DFT results

When Y3Sn6N11 in P4bm is calculated with G0W0@r2SCAN, the one-shot GW band gap is 2.07 eV. We ran r2SCAN+rVV10 on MgTi4Co5 in P4/mmm and found that its V/N is 13.3 Å³ per atom. When TiPdSi in Pnma is calculated with r2SCAN meta-GGA, the magnetization M is 0.00 μ_B/atom. We ran the study of doping limits (r2SCAN+rVV10, against HSE06's band edges) on BaAl2Sb2O7 in R32 and found that its n-type doping limit (E_CBM − E_F) is 0.72 eV.